crystal & space group & functional & calculated band gap [eV] \\
\hline
orthorhombic CsY2F7 & Cmmm & HSE06 & 8.82 \\